First-principles data

HSE06 run on Li2SbNbO6 (space group R-3) finished: calculated energy gap = 4.39 eV